{"formula": "trigonal ordered Si0.5Ge0.5", "sg": "No. 156", "xc": "GFN1-xTB (tight binding)", "bulk modulus B0 [GPa]": 77}
{"formula": "cubic cesium rubidium platinum iodide CsRbPtI6", "sg": "No. 216", "xc": "DFT-PBEsol", "bulk modulus B0 [GPa]": 12}
{"formula": "MgCu2ZrO4", "sg": "P-6m2", "xc": "rigid-ion Morse (force field)", "bulk modulus B0 [GPa]": 143}
{"formula": "cubic tin zirconium germanide SnZr3Ge4", "sg": "No. 215", "xc": "MACE-MPA-0 (machine-learned potential)", "bulk modulus B0 [GPa]": 54}
{"formula": "tetragonal RbAsTe2", "sg": "No. 127", "xc": "PET-MAD-S 1.6 (machine-learned potential)", "bulk modulus B0 [GPa]": 17}
{"formula": "cubic perovskite BaRuO3", "sg": "Pm-3m", "xc": "SevenNet-0 (machine-learned potential)", "bulk modulus B0 [GPa]": 139}
{"formula": "rhombohedral ordered AlP0.5As0.5", "sg": "No. 160", "xc": "DFT (LDA)", "bulk modulus B0 [GPa]": 81}
{"formula": "orthorhombic Ti2NbCo8Cu intermetallic", "sg": "No. 25", "xc": "MACE-MPA-0 (machine-learned potential)", "bulk modulus B0 [GPa]": 200}